Crystal & Space group & Method & Calculated band gap [eV] \\
\hline
Cd2MgZn3Te6 & P1 & DFT-HSE06 & 2.12 \\
InAl$_{5}$N$_{6}$ & R3 & DFT (LDA) & 3.19 \\